{"formula": "tetragonal Sr3AlO4F", "sg": "I4/mcm", "xc": "SevenNet-0+D3(BJ) (machine-learned potential)", "volume [Å³/atom]": 14.2}